Within r2SCAN+rVV10, non-crystalline B30.5Al13.1O38.3N18 (remark: a learned potential made the glass) is found to have an electronic dielectric constant of 2.82 and a static dielectric constant of 5.64.
non-crystalline Hf25Mg10.4Sr3.1O57.9N3.7 was studied in r2SCAN+rVV10 (remark: a learned potential made the glass), where its electronic dielectric constant equals 4.03 and its static dielectric constant equals 17.4.
non-crystalline GeAsSe (atomic ratio Ge:As:Se = 22:44:34) was studied in r2SCAN+rVV10 (remark: a learned potential made the glass), where its electronic dielectric constant equals 10.1 and its static dielectric constant equals 15.0.
non-crystalline Si36.1La4.5O20.8N38.7 was studied in r2SCAN+rVV10 (remark: a learned potential made the glass), where its electronic dielectric constant equals 3.65 and its static dielectric constant equals 9.36.